DFT results

HSE run on Ti₈Fe₆IrPt [I4/mmm], -1% (110) biaxial strain finished: DOS near EF (about ±0.4 eV) = 0.380 states/eV per atom, strain energy = 3.698 meV/atom, average in-plane stress (σxx + σyy)/2 (tensile > 0) = -4.331 GPa
r²SCAN run on ordered HfTe₀.₂₅Se₀.₇₅ [C2], +1.6% (010) biaxial strain finished: largest Se–ligand distance in the first coordination shell = 2.801 Å, relative change in the (010) interplanar spacing = -1.390 %
r²SCAN run on Hf3ZrFe4 [P4/mmm] finished: V/N = 15.3 Å3/atom
LDA run on ZnInBiTe [R3m] finished: DOS near EF (about ±0.2 eV) = 0.033 states/eV per atom
PET-OMat-S (machine-learned potential) run on Zr₄TiNbN₆ [Amm2] finished: minimum optical phonon frequency ω_min at the Γ point (imaginary modes negative) = 120.5 cm⁻¹
HSE run on Ce₂NOCl [P3m1], ordering with P3m1 symmetry, 100% of pairs unlike finished: largest atomic spin magnetic moment = 0.878 μB
SOGGA run on Pb₇SnS₈ [Fm3̄m] finished: GH = 32.51 GPa, Hill-averaged Young's modulus = 82.89 GPa, stiffness matrix element C11 = 155.2 GPa, stiffness matrix element C12 = 14.50 GPa, stiffness matrix element C44 = 18.24 GPa, Hill-averaged Poisson ratio = 0.275
PET-OMAD-S (machine-learned potential) run on AuNaS [Cmcm] finished: minimum optical phonon frequency ω_min at the Γ point (imaginary modes negative) = 31.64 cm⁻¹